Computed values

We ran DFT-PBEsol on Ba2CrNbO6 (Fm-3m) (remark: not the ground state) and found that its shear modulus (Hill average) is 107.1 GPa, its Young's modulus (Hill average) is 266.7 GPa, its elastic constant C11 is 317.7 GPa, its elastic constant C12 is 102.3 GPa, its elastic constant C44 is 106.7 GPa and its largest spin moment on one atom is 2.627 μB. We ran hybrid DFT (HSE06) on S substituting for O in Ca4OCl6 (P63mc) (1 in 4) and found that its substitution energy is 2.94 eV. We ran mTASK on tetragonal ordered Hf0.2Ti0.8C (#139) and found that its density of states within about 0.4 eV of the Fermi level is 0.115 states/eV per atom. When a sheet of CdMn2Br6 (P-31m) (1 layer) is calculated with r2SCAN+rVV10, the cleavage energy is 0.20 J/m². When Al at the In position (site 1 of 2) in trigonal scandium indium gallium nitride ScIn4GaN6 (#143) (1 out of 12) is calculated with hybrid DFT (HSE06) (remark: doubtful: it includes the strain energy of another functional's geometry), the substitution energy is -2.97 eV. We ran r2SCAN+D3(BJ) on monoclinic Ti2TeSe6 (#12) (remark: doubtful: the gap is so narrow that the bands may be crossed or inverted) and found that its theoretical band gap is 0.08 eV. When tetragonal Hf5ScRu4Ga2 intermetallic (#139) is calculated with DFT-PBEsol, the longitudinal speed of sound in a polycrystal is 4.627 km/s, the transverse speed of sound in a polycrystal is 2.405 km/s and the elastic Debye temperature is 312.4 K. We ran DFT (r2SCAN) on Cu substituting for Ga in Ba2GaAl (R3m) (1 in 7) and found that its density of states within about 0.4 eV of the Fermi level is 0.823 states/eV per atom. We ran hybrid DFT (HSE06) on a neutral Sb vacancy in Ga2Al3P3Sb2 (Imm2) (30-atom cell) (remark: doubtful) and found that its theoretical widest gap near the Fermi level is 0.263 eV. We ran optB88-vdW on a neutral Mg monovacancy in tetragonal Mg2Sc3Ag intermetallic (#123) (24-atom simulation cell) and found that its density of states within about 0.4 eV of the Fermi level is 1.216 states/eV per atom. When Fe at the Nb position (site 2 of 2) in orthorhombic NbIr intermetallic (#51) (1 out of 12) is calculated with DFT (r2SCAN), the lattice constant a is 13.66 Å, the lattice constant b is 2.849 Å, the lattice constant c is 4.828 Å, the mean distance from the doped site to its 12 nearest neighbours is 2.778 Å and the change in volume per atom is -1.323 %. We ran M08-SO on C substituting for N in InBN2 (I-42d) (1 in 16) and found that its theoretical gap between filled and empty levels is 4.079 eV, its net spin moment of the cell is 1 μB and its largest spin moment on one atom is 0.350 μB.